{"compound": "Ag1 Li1 S1(100) surface", "space_group": "Cmcm", "system": "9.0 Å film", "method": "PBE+D3", "ionization energy [eV]": 5.14}
{"compound": "Nb1 S2(001) surface", "space_group": "I4₁/amd", "system": "4.8 Å film", "method": "PET-MAD-S 1.6 (machine-learned potential)", "surface energy γ [J/m2]": 0.68}
{"compound": "Cs1 K1 O3 Pb1", "space_group": "P2₁/m", "method": "SevenNet-0 (machine-learned potential)", "cell volume per atom [Å3/atom]": 21.9}
{"compound": "F2 H1 Li1", "space_group": "R3̄m", "system": "Cd replacing Li, 1 in 16", "method": "DFT (PBE)", "cell spin magnetic moment [μ_B]": 1, "highest spin moment of any atom [μ_B]": 0.237}
{"compound": "ordered Mg₀.₄Zn₀.₆S", "space_group": "Cm", "system": "neutral Zn-site vacancy (site 2 of 3), 30-atom cell, from the pure elements", "method": "SevenNet-0 (machine-learned potential)", "formation energy [eV]": 3.77}
{"compound": "Ru2Si", "space_group": "Pnma", "system": "(001) surface, 11.1 Å film", "method": "DFT (PBEsol)", "mean NN distance [Å]": 2.415, "extent of the slab's atomic coordinates along the surface normal [Å]": 9.591, "minimum interatomic distance [Å]": 2.327}
{"compound": "diamond-cubic Ge(111) surface", "system": "13.3 Å film, hydrogen-capped", "method": "HSE03", "computed E_gap [eV]": 0.75}
{"compound": "ordered Zn₀.₅Cd₁.₅SnO₄", "space_group": "Pm", "method": "DFT (PBEsol)", "average electron effective mass [m₀]": 0.15}
{"compound": "C3 Ge2 Si4 Sn1(112̄0) surface", "space_group": "R3m", "system": "7.0 Å film", "method": "WC", "E_vac − EF [eV]": 4.52}
{"compound": "C1 Hf3 N2", "space_group": "Immm", "method": "SCAN", "remark": "doubtful: it includes the strain energy of another functional's geometry", "ΔEf [eV/atom]": -1.75}
{"compound": "Ag1 Al3", "space_group": "P4/mmm", "system": "neutral Al-site vacancy (next to 12 Al), under -1% of biaxial strain in the (001) plane, 32-atom cell, Ag-rich", "method": "DFT (PBE)", "formation energy [eV]": 0.84}
{"compound": "Na2MnCl4", "space_group": "Pbam", "system": "neutral Na vacancy, 28-atom cell, from the pure elements", "method": "PET-OMat-S (machine-learned potential)", "formation energy [eV]": 3.12}